Simulation summary

Calculations on Ca<sub>2</sub>AlNbO<sub>6</sub> (space group #225) with GGA-PBEsol yield a volume of 11.2 Å³/atom.